(213̄1)-oriented Al₂N₄W surface (space group R3̄); r2SCAN meta-GGA; E_surf 1.8 J/m^2
AgCuGaHgS₄ (space group I4̄); r2SCAN meta-GGA; net spin moment 0.0 Bohr magnetons per atom
Al₃MnNi₄ (space group Im3̄m); r2SCAN meta-GGA; net spin moment 0.0 Bohr magnetons per atom
triclinic CaGe₂O₅; G0W0@r2SCAN; minimum vertical gap from one-shot GW before the excitonic correction 5.61 eV
Th₂Zn₁₇ (space group R3̄m); r2SCAN meta-GGA; density 8.63 g/cm^3; decomposition energy (negative if stable) -21 meV per atom; cohesive energy 2.20 eV per atom; electronic DOS g(E_F) 0.21 per eV per atom
O₆Ta₂V (space group P4₂/mnm), temperature: 300; Boltzmann equation in r2SCAN+U (remark: without scattering by spins); average lattice thermal conductivity at 300 K (r2SCAN+U) 9.91 W m-1 K-1; smallest principal value of the lattice thermal conductivity tensor at 300 K from the Boltzmann transport equation with r²SCAN+U 9.15 W m-1 K-1; lattice thermal conductivity anisotropy κ_max/κ_min at 300 K (r2SCAN+U, BTE) 1.12
ordered CdAs₀.₂₅P₀.₇₅ (space group P2₁), temperature: 300; r2SCAN+rVV10; κ_L along the highest-κ direction at 300 K (r2SCAN, BTE) 1.78 W m-1 K-1; isotope-pure κ_ph at T = 300 K, averaged over directions (BTE, r2SCAN) 1.59 W m-1 K-1; four-phonon contribution to the total scattering rate of heat-carrying phonons at 300 K (BTE, r2SCAN) 14.1 %; phonon MFP at 50% of cumulative κ_L at 300 K from the Boltzmann transport equation with r2SCAN 53.8 nm; lattice contribution to the thermal conductivity along a at 300 K (Boltzmann transport, r2SCAN functional) 1.35 W m-1 K-1; κ_lat,b (300 K, BTE, r2SCAN) 1.60 W m-1 K-1
O₂₉Sc₆Si₁₀ (space group P1̄); r2SCAN meta-GGA; static dielectric constant 9